Calculated properties

Formula; Space group; Functional; Remark; ΔE_mix vs. P2/m ZrTa2Mo3C6 and P2/m ZrNb2Mo3C6 [meV per atom]
monoclinic ZrTaNbMo3C6; No. 6; WC; doubtful: it includes the strain energy of another functional's geometry; -0.657